Calculated properties

1. bare Ir(111), surface Ir atom (bonded to 9 Ir, and to Cl and Mo of the adsorbate; 0.1 Å above the adsorbate-free surface's top heavy atom) beside intact adsorbed MoOCl4, coverage 0.98 per nm²: r2SCAN ΔSCF on r2SCAN+rVV10 geometries (remark: its lab check passed, but had no case like this; partly dissociated, with a bond stretched by over 18%; at best metastable, as a reacted form is lower) core-level Ir 4f7/2 binding energy (from the Fermi level, calibrated to one measured line) 60.59 eV, core-level Ir 4f7/2 binding-energy shift (relative to the substrate's own line) -0.22 eV, initial-state part of the Ir 4f7/2 shift (relative to the substrate's own line) -0.25 eV, final-state (screening) part of the Ir 4f7/2 shift (relative to the substrate's own line) 0.03 eV
2. hexagonal VSi2 (P6222), Si_V defect: r²SCAN relaxation volume (162-site supercell) 3.5 Å³, Bader charge of the antisite Si atom -0.05 e
3. HfO2 (Pca2₁) doped with Ti at 6.25% of the cation sublattice, (001) film, in-plane biaxial strain +1%, a single quasi-random Hf30Ti2O64 configuration: r2SCAN+rVV10 (remark: not checked against measurements) mean static permittivity (at fixed strain) 24.5, static permittivity normal to the film (at fixed strain) 25.2, mean optical permittivity 4.85, static permittivity along the long axis a (at fixed strain) 21.0, static permittivity along b (at fixed strain) 27.2, static permittivity along the polar axis c (at fixed strain) 25.2
4. diffusion of the Co self-interstitial along the coincidence interface of Si-terminated CoSi2(111) with Si-terminated 3C-SiC(111), 9:13 coincidence cell, rotation angle 13.9°, SiC strained by 1.5% and 1.5%: r²SCAN (remark: this method missed its lab check; an idealized interface; not relaxed in its magnetic state) migration barrier (along [-101]) 2.53 eV, migration barrier (along [1-21]) 2.53 eV, migration barrier in the easiest direction minus the bulk's -0.17 eV, migration barrier in the easiest direction minus the bulk's, plus the segregation energy 0.03 eV
5. wurtzite GaN co-doped with Ca (16.7% of cation sites) and Si (16.7% of cation sites), zero external stress, single Ga32Ca8Si8N48 SQS cell, concerted ferroelectric switching via layered hexagonal geometry: r2SCAN+rVV10 (remark: this method missed its lab check; real films switch at far lower fields) intrinsic coercive field from the path's steepest slope (forward) 44.8 MV/cm, intrinsic coercive field from the path's steepest slope (backward) 47.9 MV/cm
6. freestanding (101)-oriented tetragonal ZrO2 (P42/nmc) thin film with a thickness of 2 cation layers, hkl in the 3.6 × 3.6 × 5.2 Å cell setting, O → 2 F substitution at a coverage of 4 per 45 Å² on each surface: one-shot HSE06 on r2SCAN+rVV10 orbitals and geometries (remark: not checked against measurements; the film left that phase as it relaxed, and what it became depends on the search; the phase may yet survive in DFT; the k-mesh can miss a band edge) ionisation energy (mean of both faces) 10.54 eV, electron affinity (mean of both faces) 4.08 eV, calculated band gap (counting any surface states) 6.5 eV
7. interstitial H near the interface of HfO2/SiO2 on Si(001), 6.5 Å into the Si from interface 1, the upper (001) face of Si against SiO2, bonded to 2 Si at charge +1, bonded to 1 Si at charge -1, Fermi level at the VBM of Si, against H2 molecules: HISS (remark: one site in one model; not checked against measurements) formation energy (charge 0) 1.83 eV, formation energy (charge -1) 2.80 eV
8. quartz (SiO2) (P3221), Si_i defect, charge +2, C1 symmetry, local vibrational mode: the 2nd highest of 3 found about its light atoms, mostly of atoms other than the defect's Si, in a phonon gap: RPBE at r2SCAN's lattice (remark: its lab check passed, but had no case like this; further local modes may be missing) harmonic wavenumber 955 cm-1
9. a 2-atom Mo cluster on TiN(111), with a full layer of F in the places of the next N: r2SCAN+rVV10 (remark: an idealized termination; this method missed its lab check; reactions weren't searched for, so a lower one may exist) energy of a form that breaks surface bonds, relative to the lowest intact form -1.62 eV
10. freestanding (101)-oriented tetragonal ZrO2 (P42/nmc) thin film with a thickness of 6 cation layers, 3.6 × 3.6 × 5.2 Å cell setting, bare surfaces, 2 Zr replaced by Y in the topmost cation layer and 1 O removed from the slab per 45 Å² cell: LDA on r2SCAN+rVV10 geometries (remark: not checked against measurements) solution energy (taking up bixbyite Y2O3 and giving off monoclinic ZrO2) -0.640 eV per Y, change on doping in the vacuum-level step (face near the dopants minus far face) -0.49 eV
11. cubic C (Fd-3m), Cl_C defect, charge -2, spin 1/2, about Cs symmetry, nucleus: Cl with 3 C at 1.73 to 2.06 Å, part of the defect, 2.06 Å from the atom with the most spin: DD-PBE0 on HSE06 geometries (remark: the isotropic part lacks core polarization) isotropic ³⁵Cl hyperfine coupling a 271 MHz, axial ³⁵Cl hyperfine coupling b (A∥ = a + 2b) 36.3 MHz
12. interface model of monoclinic HfO2(001) on a-SiO2, Hf atom (bonded to 5 O at 2.04 to 2.17 Å and 1 Si at 2.79 Å; 2.1 Å from the defect's centre; 1.2 Å into the monoclinic HfO2 from the interface) at an O vacancy (charge 0; 0.5 Å into the monoclinic HfO2 from the interface) in a stack: HSE06 (remark: one small model of the interface) intrinsic-atomic-orbital (IAO) charge of Hf (ground state) 1.40 e
13. amorphous Si3N4 with 4.3 NH2 and 4.3 NH per nm², carrying the product of N-H* + Ru(EtCp)(dmpd) → N-Ru(EtCp)* + Hdmpd, reaction Ru(EtCp)* + H2 → RuH(EtCp)* + H* (with that H on an atom that held the fragment), 1.16 nm² periodic slab model: ωB97M-V//r2SCAN+rVV10 (remark: not checked against measurements; a higher saddle may lie on the way; an unconfirmed saddle; its edge-sharing tetrahedra may be unusually reactive; one patch of a glass that a learned potential made; the precursor's own reaction is doubtful; the reference surface relaxed to a lower form; the slab has a lower form) transition-state energy (relative to the separated reactants) 0.59 eV
14. otherwise hydrogen-terminated Si(001) 2x1 surface, reaction Ge2H6(g) → GeH3* + GeH3* (dissociative adsorption; GeH3 goes to the Ga atom and GeH3 to the Si atom) at the two atoms of one dimer (bare Si and bare Ga), 2.36 nm² simulation cell: transition-state theory on RPBE//r2SCAN+rVV10 (remark: r2SCAN+rVV10 missed its lab check on barriers) log10 of the rate of crossing the barrier in s⁻¹ (from the gas at 1 Torr, per free site, 400 °C) -4.0, log10 of the rate of crossing the barrier in s⁻¹ (from the gas at 1 Torr, per free site, 600 °C) -2.5, log10 of the rate of crossing the barrier in s⁻¹ (from the gas at 1 Torr, per free site, 800 °C) -1.6, log10 of the rate of crossing the barrier in s⁻¹ (from the gas at 1 Torr, per free site, 1000 °C) -0.9
15. dissociative electron attachment to gas-phase PtF2 yielding F⁻ and PtF: ωB97M-V//ωB97X-D3(BJ) (remark: not checked against measurements) thermochemical threshold energy at 0 K 1.03 eV
16. hydrogenated amorphous silicon carbide (SiC:H) with 42% H (modelled as Si40C44H60), reaction Si-Si + HCl → Si-Cl + H-Si of one molecule with one Si-Si bond, at one 2.4 Å bond picked for a low transition state, with the attacked Si bonded to 3 C and 1 Si, and the leaving Si to 3 C and 1 Si at angles of 96°, 101° and 118° to the bond: PBE0-D3(BJ) on r2SCAN+rVV10 geometries (remark: not checked against measurements; the glass is a bond-switching model) energy of the molecule beside the bond before it reacts (relative to the free gas and the empty glass) -0.31 eV
17. S-covered Cu(110) at a coverage of 1.4 S atoms/nm², starting from the clean surface, in-plane supercell area: 0.72 nm2: r2SCAN+rVV10 (remark: this method missed its lab check on level shifts) work function 4.75 eV, change in work function from the unmodified surface 0.20 eV
18. Si(OH)3-OB(OH)2 + H3PO4 reaction in water (Si–O cleavage, borosilicate glass cluster model), with 3 extra explicit water molecules and 1 M etchant, via an associative route: PBE0-D3(BJ)/SMD//B3LYP-D4 (remark: this method missed its lab check; the change with temperature is unreliable) log10 of the Eyring rate per bond in s⁻¹ (80 °C, 1 mol/L of etchant) 2.7, log10 of the Eyring rate per bond in s⁻¹ (160 °C, 1 mol/L of etchant) 2.4
19. a bilayer of α-In2Se3-type Ga2Se3 (fourfold side down) in AbBcA CbBaC stacking, sites lettered from the bottom, anions in capitals: HSE06-D3(BJ) on r2SCAN+rVV10 geometries (remark: not checked against measurements) electrostatic potential step (vacuum above minus below) -2635.7 mV
20. Mo(110) (clean surface), N atom (bonded to 2 C and Hf, and to Mo of the surface; one of 3 alike) of intact adsorbed Hf(NMe2)4, surface coverage 0.89 nm⁻²: r2SCAN ΔSCF on r2SCAN+rVV10 geometries (remark: its lab check passed, but had no case like this) core-level N 1s binding energy (from the Fermi level, calibrated to one measured line) 398.73 eV
21. a shorted capacitor of wurtzite Al0.67Sc0.33N (0001) between Mo(110) electrodes, 10 cation planes thick, ordered alloy with zigzag chains of the rarer cation, bcc Mo strained to fit the film, abrupt single-domain model: RPBE on r2SCAN+rVV10 geometries (remark: the same calculation in r2SCAN+rVV10 missed its lab check; includes any change in the interface's bonding) change in the electron barrier on polarization switching (pointing away from the electrode minus toward it) -0.38 eV
22. Ta adatom on a free-standing GaSe monolayer containing a single top-layer Se vacancy: rev-vdW-DF2 on r2SCAN+rVV10 geometries (remark: the same calculation in r2SCAN+rVV10 missed its lab check; the atom pulls one of the sheet's from its place) binding energy (at its deepest site, against the free atom, positive if bound) 6.58 eV, energy relative to the free atom (at the transition state for passing through) -4.57 eV, energy relative to an adatom on the pristine sheet (at its deepest site) -5.15 eV, energy relative to an adatom on the pristine sheet (at the transition state for passing through) -3.14 eV
23. amorphous In-Ga-Zn oxide (In:Ga:Zn = 3:1:1), In atom (bonded to 5 O; 3.37 Å from the defect) at an O vacancy (charge +2; the missing O was bonded to 2 In and 2 Zn; nearest metals In at 2.0 Å, Zn at 2.3 Å, Zn at 2.3 Å, In at 3.0 Å and Zn at 3.4 Å): r²SCAN (remark: not checked against measurements; a learned potential made the glass; includes a lasting rearrangement of the glass; without the cell's charged background, about 0.2 eV higher per unit of positive charge; with the core hole its sign may differ) initial-state In 1s binding-energy shift (relative to its element's mean in the defect-free film) -0.06 eV, initial-state In 1s binding-energy shift (relative to the same atom without the defect) -0.16 eV
24. sapphire (Al2O3), Co_Al defect, energetically preferred configuration in each charge state: r²SCAN (remark: not checked against measurements) relaxation volume (charge -1, Fermi level at the valence band top) 5.5 Å³, relaxation volume (charge -1, Fermi level at the conduction band bottom) -2.4 Å³
25. surface reaction CH3CCH_ads → CH3C_ads + CH_ads on Mo3Si(110), Si termination: rev-vdW-DF2 (remark: this method missed its lab check) activation barrier from the adsorbed reactant 1.05 eV, energy of the transition state relative to the gas-phase reactant -1.16 eV
26. wurtzite ZnO doped with 25% Ca on the cation sites, zero stress, one Zn36Ca12O48 special quasirandom structure (SQS): r²SCAN (remark: not checked against measurements) static permittivity perpendicular to c (at fixed strain) 8.42, static permittivity along c (at fixed strain) 10.42
27. B-Ta2O5 (C2/c), Pt_Ta defect: HSE06 (remark: not converged with the cell's size; spin-orbit coupling matters here, and is left out; less sure for a partly filled d or f shell; the carriers may be the host's own; a charge may not be stable; the host's gap is unsure) transition level above valence band (+3/+2) 0.34 eV, transition level below conduction band (+3/+2) 4.42 eV
28. wurtzite Al0.67Sc0.33N doped with 2.08% La on the cation sites, zero external stress, single Al31Sc16LaN48 SQS cell, concerted ferroelectric switching via layered hexagonal geometry: PBEsol (remark: not checked against measurements) switching barrier 76.4 meV per formula unit, energy of the reversed state relative to the start, with the dopants left in place 10.9 meV per formula unit, spontaneous polarization (half the charge switched along c) 107.5 μC/cm²
29. Mo(NH2)(CO)4* dissociation to Mo(NH)(CO)4* and H* on the Mo/N termination of β-Mo2N(001): harmonic transition-state theory on RPBE//rev-vdW-DF2 (remark: only an estimate, as no saddle converged) log10 of the forward rate constant in s⁻¹ (200 °C) 3.6, log10 of the forward rate constant in s⁻¹ (300 °C) 5.5, log10 of the forward rate constant in s⁻¹ (400 °C) 6.8, log10 of the backward rate constant in s⁻¹ (300 °C, per site at unit coverages) 5.0
30. NH3* + F* → NH2* + HF* on IrAl(110) (Al/Ir termination): rev-vdW-DF2 (remark: not checked against measurements) reaction energy (each species adsorbed separately) 0.77 eV
31. reaction Ru(dmpd)2* → Ru(CH3C(CH)CHC(CH2)CH3)(dmpd)* + H* on Ru(0001) precovered with 7.5 NH per nm², 1.59 nm² cell, dmpd: 2,4-dimethylpentadienyl: rev-vdW-DF2 (remark: this method missed its lab check on clean surfaces' barriers; the barrier may be too high, as the path starts above the reactants' lowest state) activation barrier from the adsorbed reactant 0.58 eV, energy of the transition state relative to the gas-phase reactant 0.32 eV
32. gaseous C2F5Br, name: bromopentafluoroethane: r2SCAN-D4//ωB97X-D3(BJ) adiabatic ionization energy 11.12 eV